Relaxed structures from a DFT study of interstitial W in MgZn3Se4 (P-43m)

They can include metastable forms and reference structures, such as a clean host or a free molecule. Learned potentials proposed many of the starting structures, and made any amorphous part.

A periodic cell (Mg6Se24WZn18, charge +5, net moment 1 μB), relaxed in DD-RSH-CAM with forces of up to 0.18 eV/Å left:
49
Lattice="-5.7376 -5.7376 5.7376 -5.7376 5.7376 5.7376 -5.7376 0 -11.4751" pbc="T T T"
Se -7.171 1.368 -7.253
Zn -8.605 -2.528 -5.742
Mg -5.72 0.009 -5.699
Zn -8.606 2.517 -5.745
Se -9.959 -4.368 -4.347
Se -7.129 -1.459 -4.249
Se -10.039 1.371 -4.231
Zn -11.187 3.171 -3.171
Zn -8.509 -0.006 -2.859
Zn -2.895 -0.017 -2.883
Zn -11.761 -2.566 -2.576
Zn -5.386 2.557 -2.567
Se -9.901 -1.535 -1.521
Se -4.289 -1.416 -1.472
Se -7.203 1.478 -1.457
Se -7.116 -4.211 -1.436
Se -15.697 -1.397 -1.376
Se -12.984 1.371 -1.396
Se -10.024 4.25 -1.4
W -14.34 0.001 -0.004
Mg -11.107 -0.01 -0.001
Mg -5.739 -0.013 -0.003
Mg -0.365 -0.009 -0.001
Zn -8.543 2.872 0.033
Zn -8.52 -2.867 0.061
Se -9.977 -4.278 1.403
Se -12.991 -1.399 1.372
Se -4.271 1.475 1.448
Se -7.199 4.335 1.448
Se -1.571 -1.538 1.514
Se -7.186 -1.419 1.468
Se -9.936 1.505 1.501
Zn -6.085 2.556 2.56
Zn -2.964 -0.008 2.849
Zn -5.816 -2.863 2.854
Zn -8.577 -0.017 2.879
Zn -11.394 2.875 2.877
Zn -14.3 0.027 3.229
Se -7.274 -4.233 4.232
Se -4.344 -1.457 4.242
Se -10.012 -1.401 4.286
Se -7.231 1.46 4.33
Zn -8.668 -2.866 5.699
Mg -11.475 -0.002 5.736
Mg -5.753 0.009 5.694
Zn -8.69 2.872 5.668
Se -7.19 -1.486 7.131
Se -10.093 1.527 7.168
Zn -8.648 0.028 8.242

A periodic cell (Mg6Se24WZn18, charge +4, net moment 2 μB), relaxed in DD-RSH-CAM:
49
Lattice="-5.7376 -5.7376 5.7376 -5.7376 5.7376 5.7376 -5.7376 0 -11.4751" pbc="T T T"
Se -7.18 1.381 -7.242
Zn -8.606 -2.598 -5.742
Mg -5.729 0.003 -5.709
Zn -8.604 2.595 -5.744
Se -9.996 -4.333 -4.316
Se -7.146 -1.456 -4.253
Se -10.026 1.382 -4.243
Zn -11.223 3.124 -3.123
Zn -8.528 -0.008 -2.861
Zn -2.892 -0.018 -2.879
Zn -11.72 -2.612 -2.624
Zn -5.435 2.596 -2.603
Se -9.921 -1.519 -1.502
Se -4.285 -1.429 -1.471
Se -7.206 1.47 -1.45
Se -7.139 -4.227 -1.438
Se -15.714 -1.415 -1.396
Se -12.951 1.407 -1.428
Se -10.017 4.259 -1.406
W -14.343 0.024 -0.005
Mg -11.166 -0.001 0.004
Mg -5.738 -0.019 -0.002
Mg -0.308 -0.003 -0.009
Zn -8.561 2.872 0.03
Zn -8.536 -2.87 0.052
Se -9.987 -4.284 1.412
Se -12.974 -1.414 1.389
Se -4.267 1.468 1.443
Se -7.198 4.325 1.448
Se -1.552 -1.524 1.497
Se -7.19 -1.43 1.466
Se -9.948 1.499 1.503
Zn -6.035 2.594 2.598
Zn -5.79 -2.863 2.852
Zn -8.581 -0.017 2.874
Zn -2.943 -0.009 2.853
Zn -11.42 2.874 2.879
Zn -14.31 0.024 3.144
Se -7.263 -4.239 4.229
Se -4.327 -1.454 4.246
Se -10.013 -1.41 4.287
Se -7.223 1.453 4.321
Zn -8.649 -2.866 5.701
Mg -11.476 0.003 5.736
Mg -5.743 0.004 5.704
Zn -8.675 2.866 5.678
Se -7.194 -1.477 7.137
Se -10.073 1.51 7.169
Zn -8.636 0.026 8.324

A periodic cell (Mg6Se24WZn18, charge +3, net moment 3 μB), relaxed in DD-RSH-CAM:
49
Lattice="-5.7376 -5.7376 5.7376 -5.7376 5.7376 5.7376 -5.7376 0 -11.4751" pbc="T T T"
Se -7.177 -1.458 -9.935
Se -7.195 1.485 -7.16
Zn -8.842 -2.665 -5.96
Zn -8.656 2.912 -5.776
Mg -5.774 0.033 -5.689
Se -9.889 -4.305 -4.285
Se -7.195 -1.604 -4.279
Se -10.005 1.485 -4.27
Se -12.916 -1.424 -4.246
Zn -11.518 -2.877 -2.879
Zn -8.599 0.037 -2.892
Zn -2.817 0.083 -2.849
Zn -11.503 2.827 -2.849
Zn -5.495 -2.667 -2.653
Se -9.874 -1.597 -1.61
Se -7.221 1.492 -1.494
Se -4.166 -1.306 -1.311
Se -12.979 1.423 -1.273
Se -10.152 4.17 -1.316
Mg -11.276 -0.216 -0.217
Zn -8.605 -2.897 0.02
Mg -5.777 0.086 0.048
Zn -8.602 2.845 0.032
Se -7.249 -1.44 1.418
Se -10.036 -4.26 1.472
Se -12.933 -1.284 1.456
Se -10.205 1.425 1.472
W -12.935 1.451 1.459
Se -4.285 1.519 1.468
Se -7.256 4.295 1.455
Zn -5.801 -2.861 2.831
Zn -2.864 0.082 2.837
Zn -11.435 -2.823 2.911
Zn -8.636 -0.061 2.92
Zn -5.783 2.875 2.85
Zn -14.539 -0.22 3.08
Se -4.42 -1.299 4.166
Se -12.899 1.433 4.153
Se -7.279 1.496 4.236
Se -7.158 -4.238 4.328
Se -10.016 -1.467 4.322
Se -4.333 4.264 4.279
Mg -5.818 0.098 5.744
Mg -5.751 5.697 5.739
Zn -8.586 -2.854 5.771
Mg -11.446 -0.03 5.774
Zn -8.57 2.865 5.808
Se -10.021 1.477 7.229
Zn -8.69 -0.06 8.615

A periodic cell (Mg6Se24WZn18, charge +2, net moment 2 μB), relaxed in DD-RSH-CAM:
49
Lattice="-5.7376 -5.7376 5.7376 -5.7376 5.7376 5.7376 -5.7376 0 -11.4751" pbc="T T T"
Se -7.189 1.47 -7.172
Zn -8.825 -2.664 -5.938
Zn -8.651 2.882 -5.763
Mg -5.771 0.001 -5.695
Mg -11.47 5.713 -5.721
Se -9.935 -4.242 -4.318
Se -7.198 -1.601 -4.274
Se -10.019 1.467 -4.259
Se -12.935 -1.422 -4.241
Se -12.908 4.272 -4.21
Zn -11.504 -2.871 -2.88
Zn -8.584 -0.001 -2.906
Zn -2.809 0.08 -2.856
Zn -11.499 2.827 -2.824
Zn -5.525 -2.669 -2.655
Se -9.908 -1.562 -1.576
Se -7.132 -4.243 -1.53
Se -7.235 1.474 -1.475
Se -10.093 4.223 -1.375
Se -4.163 -1.306 -1.322
Se -12.979 1.443 -1.275
Mg -11.333 -0.202 -0.161
Zn -8.61 -2.889 0.011
Mg -5.781 0.069 0.049
Zn -8.633 2.845 0.032
Se -12.898 -1.398 1.416
Se -7.258 -1.436 1.438
Se -10.031 -4.276 1.469
W -12.976 1.418 1.501
Se -10.207 1.447 1.475
Se -4.287 1.519 1.461
Se -7.248 4.285 1.453
Zn -5.79 -2.852 2.835
Zn -2.852 0.079 2.824
Zn -11.455 -2.855 2.906
Zn -8.676 -0.03 2.894
Zn -5.781 2.875 2.86
Zn -14.443 -0.202 2.992
Se -4.401 -1.295 4.164
Se -7.28 1.487 4.241
Se -7.156 -4.237 4.325
Se -10.032 -1.468 4.309
Se -4.324 4.261 4.287
Mg -5.817 0.08 5.747
Zn -8.594 -2.843 5.76
Mg -11.463 -0.017 5.761
Zn -8.577 2.865 5.804
Se -10.021 1.47 7.233
Zn -8.661 -0.03 8.652

A periodic cell (Mg6Se24WZn18, charge +1, net moment 1 μB), relaxed in DD-RSH-CAM:
49
Lattice="-5.7376 -5.7376 5.7376 -5.7376 5.7376 5.7376 -5.7376 0 -11.4751" pbc="T T T"
Zn -8.594 0.002 -8.593
Se -7.186 1.469 -7.19
Zn -8.697 -2.933 -5.81
Mg -5.802 -0.065 -5.757
Zn -8.607 2.905 -5.777
Se -10.097 1.533 -4.356
Se -10.068 -4.31 -4.327
Se -7.307 -1.504 -4.318
Se -12.897 -1.444 -4.279
Se -4.444 1.335 -4.161
Zn -8.699 0.149 -3.036
Zn -11.453 -2.898 -2.895
Zn -11.539 2.903 -2.885
Zn -2.914 -0.041 -2.821
Zn -5.804 2.869 -2.817
Se -9.943 -1.519 -1.45
W -7.235 -1.46 -1.524
Se -12.943 1.442 -1.486
Se -10.032 4.272 -1.486
Se -7.305 -4.204 -1.444
Se -4.395 -1.445 -1.39
Se -7.208 1.381 -1.399
Mg -11.489 -0.043 -0.048
Mg -0.076 0.01 -0.044
Zn -8.637 2.876 -0.013
Mg -5.601 0.172 0.126
Zn -8.838 -3.086 0.158
Se -7.222 -1.483 1.254
Se -1.522 -1.459 1.418
Se -10.016 1.41 1.396
Se -7.248 4.294 1.448
Se -12.947 -1.459 1.469
Se -4.202 1.584 1.549
Zn -11.402 2.788 2.735
Zn -5.762 -2.887 2.767
Zn -14.393 0.023 2.826
Zn -8.602 -0.036 2.797
Zn -5.774 2.924 2.887
Se -7.244 -4.24 4.222
Se -4.328 -1.471 4.209
Se -10.036 -1.439 4.248
Se -7.248 1.459 4.219
Zn -8.587 -2.808 5.72
Mg -11.529 0.025 5.701
Mg -5.769 0.001 5.673
Zn -8.663 2.819 5.734
Se -10.041 1.411 7.173
Zn -8.612 -0.02 8.584
Se -10.038 -1.423 10.017

A periodic cell (Mg6Se24WZn18, net moment 4 μB), relaxed in DD-RSH-CAM with forces of up to 0.15 eV/Å left:
49
Lattice="-5.7376 -5.7376 5.7376 -5.7376 5.7376 5.7376 -5.7376 0 -11.4751" pbc="T T T"
Se -7.18 1.432 -7.262
Se -10.019 4.237 -7.181
Zn -8.588 -2.745 -5.874
Mg -5.628 0.021 -5.863
Zn -8.627 2.749 -5.786
Se -10.386 -3.903 -4.641
Se -7.153 -1.38 -4.312
Se -10.045 1.407 -4.294
Se -12.918 4.24 -4.26
W -8.554 -3.492 -2.946
Zn -11.623 -2.736 -2.868
Zn -5.604 -2.749 -2.867
Zn -8.605 0.04 -2.869
Zn -2.79 0.033 -2.895
Zn -11.499 2.781 -2.864
Zn -5.698 2.753 -2.855
Se -10.04 -1.408 -1.437
Se -4.177 -1.364 -1.447
Se -12.969 1.433 -1.432
Se -7.178 1.407 -1.43
Se -10.022 4.104 -1.443
Se -6.868 -3.928 -1.106
Mg -5.724 -0.035 0.025
Zn -8.603 2.779 0.033
Zn -8.614 -2.743 0.149
Mg -11.575 0.005 0.112
Se -9.969 -4.315 1.436
Se -12.884 -1.705 1.4
Se -4.286 1.492 1.423
Se -10.039 1.441 1.508
Se -7.201 4.228 1.459
Se -7.213 -1.344 1.572
Zn -14.304 -0.265 2.811
Zn -2.85 0.045 2.768
Zn -5.745 -2.819 2.888
Zn -5.742 2.842 2.878
Zn -8.638 0.057 2.968
Se -4.265 -1.342 4.187
Se -7.189 -4.247 4.267
Se -10.048 -1.484 4.265
Se -7.202 1.491 4.328
Zn -8.608 -2.853 5.723
Mg -5.765 -0.037 5.73
Mg -5.793 5.667 5.691
Mg -11.439 -0.07 5.799
Zn -8.627 2.875 5.765
Se -7.324 -1.352 7.197
Se -10.055 1.495 7.226
Zn -8.699 0.053 8.646

A periodic cell (Mg6Se24WZn18, charge -1, net moment 3 μB), relaxed in DD-RSH-CAM:
49
Lattice="-5.7376 -5.7376 5.7376 -5.7376 5.7376 5.7376 -5.7376 0 -11.4751" pbc="T T T"
Se -7.3 1.212 -7.12
Mg -5.766 -0.08 -5.683
Zn -8.711 -2.823 -5.611
Se -9.976 -4.446 -4.292
Se -4.31 1.419 -4.253
Se -7.227 -1.475 -4.18
Se -10.163 1.288 -4.093
Zn -11.499 -3.161 -2.866
Zn -2.885 -0.019 -2.85
Zn -5.758 -2.85 -2.786
Zn -8.473 0.105 -2.794
Zn -11.483 2.914 -2.837
W -11.645 -0.647 -2.736
Se -7.215 -4.302 -1.436
Se -4.299 -1.433 -1.412
Se -12.974 1.597 -1.396
Se -7.098 1.564 -1.402
Se -10.009 4.272 -1.419
Zn -13.287 -2.017 -1.132
Se -9.728 -1.109 -1.088
Mg -5.778 -0.008 0.043
Zn -8.638 2.845 0.021
Zn -8.609 -2.948 0.062
Mg -11.623 0.039 0.164
Se -7.231 4.319 1.421
Se -13.036 -1.591 1.46
Se -7.236 -1.459 1.502
Se -4.287 1.421 1.485
Se -10.07 1.518 1.522
Zn -11.461 -2.801 2.828
Zn -5.742 2.934 2.789
Zn -5.818 -2.856 2.91
Zn -14.294 -0.094 2.886
Zn -2.908 -0.113 2.866
Zn -8.642 0.033 2.87
Se -7.225 1.559 4.175
Se -7.218 -4.318 4.309
Se -4.346 -1.499 4.308
Se -10.028 -1.446 4.261
Se -4.32 4.217 4.269
Mg -5.734 0.134 5.604
Zn -8.674 -2.94 5.718
Mg -11.45 0.013 5.749
Zn -8.627 2.842 5.736
Mg -5.734 5.657 5.713
Se -7.551 -1.074 6.822
Se -10.096 1.543 7.22
Se -7.215 4.24 7.17
Zn -8.736 0.082 8.702

A periodic cell (Mg6Se24WZn18, charge -2, net moment 2 μB), relaxed in DD-RSH-CAM:
49
Lattice="-5.7376 -5.7376 5.7376 -5.7376 5.7376 5.7376 -5.7376 0 -11.4751" pbc="T T T"
Se -9.992 -1.605 -7.137
Se -7.344 1.173 -7.09
Mg -5.808 -0.132 -5.669
Zn -9.814 -2.032 -4.48
Se -9.926 -4.57 -4.331
Se -4.298 1.4 -4.295
Se -7.268 -1.522 -4.2
Se -10.1 1.391 -4.146
Zn -11.513 -3.296 -2.856
W -11.508 -0.715 -2.873
Zn -2.875 -0.017 -2.871
Zn -11.483 2.904 -2.86
Zn -5.795 -2.833 -2.796
Zn -8.428 0.153 -2.842
Se -12.881 1.426 -1.549
Se -4.286 -1.44 -1.435
Se -7.065 1.595 -1.402
Se -10.01 4.248 -1.391
Zn -13.195 -2.017 -1.24
Se -9.676 -1.062 -1.088
Zn -8.601 -2.946 0.016
Mg -5.766 -0.015 0.023
Zn -8.627 2.84 0.034
Mg -11.587 0.06 0.121
Se -12.986 -1.601 1.401
Se -7.2 4.304 1.43
Se -7.23 -1.461 1.486
Se -4.261 1.397 1.466
Se -10.06 1.525 1.543
Zn -11.43 -2.803 2.785
Zn -5.695 2.908 2.788
Zn -5.794 -2.807 2.936
Zn -14.292 -0.166 2.867
Zn -2.929 -0.173 2.889
Zn -8.607 0.046 2.87
Se -10.001 -1.458 4.238
Se -7.161 1.531 4.191
Se -4.249 4.222 4.214
Se -7.197 -4.331 4.288
Se -12.955 1.399 4.281
Mg -5.637 0.062 5.615
Zn -8.638 -2.947 5.711
Mg -11.443 -0.009 5.722
Zn -8.599 2.834 5.709
Mg -5.7 5.62 5.68
Se -7.577 -1.045 6.795
Se -7.22 4.244 7.14
Se -10.141 1.582 7.158
Zn -8.761 0.137 8.614

A periodic cell (Mg6Se24WZn18, charge -4, net moment 2 μB), relaxed in DD-RSH-CAM:
49
Lattice="-5.7376 -5.7376 5.7376 -5.7376 5.7376 5.7376 -5.7376 0 -11.4751" pbc="T T T"
Se -7.437 1.159 -7.023
Mg -11.386 5.51 -5.769
Mg -5.867 -0.204 -5.679
Zn -9.817 -2.044 -4.58
Se -9.977 -4.604 -4.25
Se -4.295 1.356 -4.345
Se -10.266 1.443 -4.054
Se -7.259 -1.408 -3.994
W -11.529 -0.789 -2.976
Zn -2.855 -0.077 -2.944
Zn -11.59 -3.343 -2.835
Zn -5.748 -2.884 -2.82
Zn -8.622 0.158 -2.759
Zn -11.655 2.797 -2.615
Zn -13.781 0.487 -2.504
Se -4.25 -1.467 -1.452
Se -7.102 1.603 -1.437
Se -9.976 4.274 -1.394
Zn -13.277 -1.938 -1.349
Se -9.791 -1.134 -1.047
Se -13.181 2.244 -0.841
Mg -11.782 0.236 -0.162
Zn -8.578 -2.991 -0.057
Mg -5.785 -0.029 -0.047
Zn -8.627 2.848 0.033
Se -12.951 -1.542 1.327
Se -7.208 -1.515 1.422
Se -4.253 1.39 1.355
Se -7.143 4.268 1.386
Se -10.072 1.464 1.465
Zn -11.461 -2.82 2.7
Zn -5.711 -2.894 2.819
Zn -2.959 -0.143 2.842
Zn -8.605 0.006 2.809
Zn -5.63 2.88 2.782
Zn -14.227 -0.184 2.868
Se -9.983 -1.532 4.148
Se -7.183 1.52 4.149
Se -7.095 -4.469 4.176
Se -4.418 -1.469 4.239
Se -12.83 1.323 4.326
Zn -8.497 -3.047 5.548
Mg -5.799 0.01 5.695
Zn -8.581 2.818 5.727
Mg -11.23 -0.07 5.794
Se -7.714 -1.182 6.75
Se -7.212 4.215 7.19
Se -9.908 1.47 7.264
Se -9.98 -1.44 9.846

A periodic cell (Mg6Se24WZn18, charge +6), relaxed in DD-RSH-CAM with forces of up to 0.22 eV/Å left:
49
Lattice="-5.7376 -5.7376 5.7376 -5.7376 5.7376 5.7376 -5.7376 0 -11.4751" pbc="T T T"
Se -7.162 1.367 -7.252
Zn -8.595 -2.429 -5.73
Mg -5.711 0.025 -5.676
Zn -8.603 2.453 -5.73
Se -9.919 -4.394 -4.369
Se -7.109 -1.448 -4.221
Se -10.035 1.368 -4.197
Zn -11.147 3.21 -3.185
Zn -2.894 -0.006 -2.885
Zn -8.478 0.009 -2.832
Zn -11.78 -2.531 -2.528
Zn -5.337 2.553 -2.539
Se -9.871 -1.556 -1.531
Se -4.278 -1.393 -1.464
Se -7.184 1.511 -1.455
Se -7.084 -4.186 -1.424
Se -10.028 4.245 -1.374
Se -15.665 -1.366 -1.348
Se -12.994 1.345 -1.345
W -14.329 -0.005 0.013
Mg -10.999 -0.037 0.028
Mg -5.726 0.012 0.003
Mg -0.447 -0.019 0.006
Zn -8.514 2.888 0.048
Zn -8.486 -2.857 0.088
Se -9.963 -4.257 1.404
Se -13.005 -1.37 1.375
Se -7.169 -1.393 1.477
Se -9.907 1.524 1.519
Se -4.262 1.506 1.458
Se -7.186 4.356 1.462
Se -1.578 -1.553 1.553
Zn -6.102 2.552 2.547
Zn -2.975 0.012 2.849
Zn -5.821 -2.847 2.86
Zn -8.546 0.001 2.901
Zn -11.361 2.889 2.888
Zn -14.294 0.039 3.339
Se -7.273 -4.214 4.23
Se -4.346 -1.443 4.239
Se -9.995 -1.378 4.286
Se -7.213 1.488 4.349
Zn -8.669 -2.849 5.697
Mg -11.455 0.004 5.748
Mg -5.745 0.023 5.702
Zn -8.694 2.886 5.663
Se -7.164 -1.496 7.136
Se -10.09 1.554 7.18
Zn -8.629 0.036 8.166

A periodic cell (Mg6Se24WZn18, charge -3, net moment 1 μB), relaxed in DD-RSH-CAM:
49
Lattice="-5.7376 -5.7376 5.7376 -5.7376 5.7376 5.7376 -5.7376 0 -11.4751" pbc="T T T"
Se -9.996 -1.58 -7.132
Se -7.371 1.198 -7.066
Mg -5.831 -0.139 -5.677
Zn -9.894 -1.977 -4.44
Se -9.961 -4.533 -4.282
Se -4.299 1.382 -4.309
Se -7.281 -1.53 -4.2
Se -10.121 1.438 -4.144
Zn -11.587 -3.232 -2.854
W -11.597 -0.65 -2.882
Zn -2.866 -0.049 -2.894
Zn -8.51 0.114 -2.853
Zn -5.785 -2.84 -2.822
Zn -14.27 0.012 -2.762
Zn -11.494 2.916 -2.823
Se -4.274 -1.46 -1.436
Se -12.906 1.589 -1.41
Se -7.087 1.572 -1.437
Se -9.988 4.281 -1.39
Zn -13.214 -1.959 -1.235
Se -9.681 -1.107 -1.095
Zn -8.586 -2.951 0.011
Mg -5.779 -0.026 -0.004
Mg -11.568 0.058 0.045
Zn -8.623 2.833 0.015
Se -12.994 -1.561 1.393
Se -4.276 1.39 1.442
Se -7.181 4.299 1.393
Se -7.198 -1.486 1.488
Se -10.041 1.508 1.527
Zn -11.464 -2.818 2.747
Zn -5.698 2.911 2.785
Zn -5.731 -2.835 2.921
Zn -2.941 -0.155 2.894
Zn -14.27 -0.121 2.877
Zn -8.586 0.026 2.867
Se -7.185 -4.36 4.247
Se -10.017 -1.488 4.18
Se -7.157 1.531 4.189
Se -4.3 4.215 4.24
Se -12.892 1.387 4.314
Zn -8.642 -2.983 5.653
Mg -5.667 0.038 5.663
Zn -8.594 2.812 5.737
Mg -5.702 5.638 5.701
Mg -11.339 -0.019 5.753
Se -7.645 -1.066 6.658
Se -10.032 1.513 7.241
Se -7.226 4.261 7.154

A periodic cell (Mg6Se24WZn18), relaxed in DD-RSH-CAM with forces of up to 0.15 eV/Å left:
49
Lattice="-5.7376 -5.7376 5.7376 -5.7376 5.7376 5.7376 -5.7376 0 -11.4751" pbc="T T T"
Se -7.341 1.377 -7.144
Se -9.866 -1.654 -7.031
Mg -5.652 0.006 -5.839
Zn -8.722 2.829 -5.778
Zn -8.17 -3.288 -5.671
Mg -11.395 -0.116 -5.725
Se -10.138 1.553 -4.286
Se -7.289 -1.084 -4.152
Se -4.348 1.384 -4.156
Se -10.398 -4.112 -4.127
W -8.348 -3.105 -3.146
Zn -11.448 3.074 -2.88
Zn -11.86 -2.769 -2.758
Zn -2.941 -0.093 -2.759
Zn -8.666 0.361 -2.788
Zn -5.725 2.828 -2.774
Se -12.756 1.337 -1.688
Se -4.408 -1.661 -1.595
Se -9.909 -1.558 -1.553
Se -9.87 4.443 -1.62
Se -7.169 1.548 -1.312
Se -7.362 -4.1 -1.096
Mg -5.723 -0.131 -0.059
Mg -11.37 -0.042 -0.095
Mg -0.059 0.016 0.007
Zn -8.617 3.069 -0.046
Zn -8.693 -2.766 0.406
Se -12.747 -1.694 1.25
Se -9.78 1.337 1.301
Se -1.541 -1.418 1.446
Se -4.353 1.399 1.469
Se -7.203 4.321 1.518
Se -7.126 -1.395 1.635
Zn -13.754 0.187 2.255
Zn -11.563 2.433 2.42
Zn -2.999 -0.094 2.914
Zn -5.77 2.851 2.875
Zn -5.71 -2.86 3.02
Zn -8.524 0.052 2.998
Se -7.277 -4.283 4.308
Se -10.052 -1.401 4.294
Se -7.135 1.472 4.392
Zn -8.666 2.903 5.709
Zn -8.702 -2.906 5.761
Mg -11.503 0.028 5.777
Se -7.345 -1.399 7.144
Se -10.085 1.531 7.207
Zn -8.712 0.05 8.541
Se -10.05 -1.407 10.014

A periodic cell (Mg6Se24WZn18, net moment 2 μB), relaxed in DD-RSH-CAM with forces of up to 0.11 eV/Å left:
49
Lattice="-5.7376 -5.7376 5.7376 -5.7376 5.7376 5.7376 -5.7376 0 -11.4751" pbc="T T T"
Se -9.914 -1.559 -7.127
Se -7.315 1.384 -7.108
Zn -8.429 -3.226 -5.841
Mg -5.691 -0.054 -5.819
Mg -11.43 -0.106 -5.726
Zn -8.69 2.81 -5.722
Se -10.026 1.41 -4.268
Se -10.743 -4.177 -4.216
Se -12.948 4.235 -4.224
Se -7.057 -1.368 -4.081
W -8.708 -3.324 -3.34
Zn -2.808 0.033 -2.897
Zn -11.36 2.928 -2.89
Zn -5.488 -2.726 -2.764
Zn -8.56 0.095 -2.818
Zn -5.664 2.762 -2.847
Zn -11.858 -2.689 -2.676
Se -12.792 1.349 -1.682
Se -10.004 -1.456 -1.467
Se -9.875 4.327 -1.54
Se -7.088 -3.976 -1.372
Se -15.76 -1.425 -1.425
Se -7.157 1.485 -1.382
Se -4.091 -1.362 -1.343
Mg -0.202 -0.085 -0.105
Mg -5.711 -0.007 0.039
Mg -11.502 0.051 0.039
Zn -8.597 2.909 0.005
Zn -8.602 -2.776 0.138
Se -12.777 -1.69 1.333
Se -9.987 -4.338 1.42
Se -7.196 -1.364 1.548
Se -10.002 1.505 1.476
Se -4.277 1.464 1.502
Se -7.165 4.281 1.47
Zn -14.149 -0.084 2.486
Zn -5.724 -2.785 2.917
Zn -2.912 -0.055 2.888
Zn -8.61 0.072 2.926
Zn -5.727 2.87 2.903
Se -7.24 -4.196 4.243
Se -10.048 -1.438 4.257
Se -7.146 1.447 4.34
Zn -8.666 -2.862 5.745
Mg -11.546 0.007 5.671
Zn -8.567 2.806 5.812
Se -7.357 -1.363 7.175
Se -10.142 1.5 7.166
Zn -8.743 0.074 8.547

A periodic cell (Mg6Se24WZn18, charge -1, net moment 1 μB), relaxed in DD-RSH-CAM:
49
Lattice="-5.7376 -5.7376 5.7376 -5.7376 5.7376 5.7376 -5.7376 0 -11.4751" pbc="T T T"
Se -7.388 1.252 -7.011
Mg -11.507 -5.689 -5.703
Mg -5.76 -0.065 -5.698
Zn -8.669 -2.893 -5.63
Se -10.073 -4.281 -4.177
Se -7.2 -1.491 -4.211
Se -4.326 1.437 -4.249
Se -10.249 1.225 -4.016
Zn -2.901 -0.038 -2.865
Zn -5.73 -2.851 -2.803
W -11.982 -0.519 -2.776
Zn -8.47 0.059 -2.805
Zn -11.446 2.997 -2.818
Zn -11.669 -3.057 -2.697
Se -7.217 -4.24 -1.423
Se -4.273 -1.459 -1.389
Se -7.113 1.528 -1.401
Se -9.955 4.341 -1.426
Se -9.861 -1.232 -1.282
Se -12.764 1.624 -1.302
Zn -13.434 -1.909 -1.069
Zn -8.645 2.843 0.001
Zn -8.659 -2.894 0.059
Mg -5.74 0 0.052
Mg -11.515 -0.003 0.18
Se -7.245 4.317 1.399
Se -13.055 -1.528 1.476
Se -7.207 -1.472 1.486
Se -10.006 1.496 1.542
Se -4.287 1.46 1.509
Zn -11.506 -2.809 2.829
Zn -2.846 -0.077 2.845
Zn -5.805 2.94 2.807
Zn -5.778 -2.907 2.874
Zn -14.305 0.021 2.867
Zn -8.601 -0.004 2.886
Se -4.224 -1.566 4.211
Se -7.219 1.52 4.201
Se -7.247 -4.313 4.257
Se -10.059 -1.435 4.251
Se -4.486 4.187 4.392
Mg -5.535 0.163 5.463
Zn -8.722 -2.941 5.669
Mg -11.483 0.03 5.732
Zn -8.596 2.812 5.774
Se -7.117 -1.372 6.605
Se -10.03 1.433 7.23
Se -7.193 4.263 7.168
Zn -8.775 -0.119 8.714

A periodic cell (Mg6Se24WZn18, charge +1, net moment 3 μB), relaxed in DD-RSH-CAM:
49
Lattice="-5.7376 -5.7376 5.7376 -5.7376 5.7376 5.7376 -5.7376 0 -11.4751" pbc="T T T"
Se -10.058 4.27 -7.152
Se -7.213 1.472 -7.121
Zn -8.839 -2.615 -5.948
Mg -11.49 0.069 -5.668
Zn -8.622 2.931 -5.692
Mg -5.869 -0.048 -5.604
Se -10.272 -4.002 -4.48
Se -7.295 -1.656 -4.195
Se -10.013 1.501 -4.198
Se -12.909 4.263 -4.186
Zn -8.6 -0.004 -2.852
Zn -2.818 0.061 -2.935
Zn -11.592 -2.772 -2.8
Zn -11.606 2.733 -2.756
Se -7.107 1.477 -1.561
Se -9.991 -1.468 -1.484
Se -4.166 -1.387 -1.474
Se -13.091 1.374 -1.216
Se -10.236 4.005 -1.154
Zn -8.572 -2.881 -0.073
Mg -11.273 0.014 0.035
Mg -5.692 0.02 -0.048
Mg -0.081 -0.015 -0.021
Zn -8.392 2.814 0.034
Se -10.007 -4.28 1.379
Se -7.161 -1.471 1.366
Se -12.87 -1.358 1.441
Se -4.265 1.518 1.407
Se -7.108 4.345 1.426
Se -9.787 1.431 1.477
W -13.505 1.203 1.713
Zn -5.754 -2.862 2.812
Zn -11.37 -2.809 2.824
Zn -2.844 0.114 2.812
Zn -8.448 -0.044 2.894
Zn -11.2 2.853 2.871
Zn -5.719 2.879 2.855
Zn -14.859 -0.307 3.133
Se -4.406 -1.249 4.12
Se -7.193 -4.237 4.245
Se -9.94 -1.436 4.244
Se -12.805 1.509 4.192
Se -7.158 1.504 4.296
Zn -8.569 -2.827 5.726
Mg -11.378 0.023 5.683
Zn -8.565 2.903 5.75
Se -7.255 -1.372 7.237
Se -9.988 1.498 7.196
Zn -8.704 0 8.66

A periodic cell (Mg6Se24WZn18, net moment 4 μB), relaxed in r2SCAN with forces of up to 0.31 eV/Å left:
49
Lattice="-5.7376 -5.7376 5.7376 -5.7376 5.7376 5.7376 -5.7376 0 -11.4751" pbc="T T T"
Se -7.195 1.448 -7.271
Se -10.004 4.23 -7.195
Zn -8.595 -2.76 -5.85
Mg -5.622 0.024 -5.873
Zn -8.619 2.764 -5.778
Se -10.413 -3.905 -4.652
Se -7.165 -1.374 -4.302
Se -10.033 1.418 -4.293
Se -12.927 4.224 -4.247
W -8.546 -3.534 -2.952
Zn -5.616 -2.751 -2.866
Zn -11.616 -2.741 -2.872
Zn -8.608 0.045 -2.868
Zn -2.8 0.031 -2.894
Zn -11.487 2.78 -2.861
Zn -5.702 2.758 -2.862
Se -4.173 -1.378 -1.46
Se -10.002 4.098 -1.461
Se -10.025 -1.416 -1.449
Se -7.183 1.418 -1.442
Se -12.978 1.453 -1.44
Se -6.846 -3.925 -1.087
Mg -5.722 -0.032 0.026
Zn -8.606 2.778 0.026
Zn -8.609 -2.758 0.135
Mg -11.58 0.008 0.117
Se -9.962 -4.3 1.445
Se -12.906 -1.693 1.427
Se -4.275 1.501 1.441
Se -10.028 1.456 1.52
Se -7.219 4.22 1.47
Se -7.233 -1.354 1.573
Zn -14.315 -0.232 2.811
Zn -2.849 0.035 2.77
Zn -5.746 -2.803 2.888
Zn -5.744 2.854 2.879
Zn -8.644 0.048 2.967
Se -7.197 -4.237 4.244
Se -4.244 -1.358 4.189
Se -10.034 -1.502 4.258
Se -7.215 1.496 4.309
Zn -8.605 -2.864 5.722
Mg -5.767 -0.035 5.727
Mg -5.809 5.652 5.676
Mg -11.423 -0.082 5.814
Zn -8.62 2.877 5.759
Se -7.334 -1.365 7.209
Se -10.04 1.514 7.242
Zn -8.693 0.058 8.648
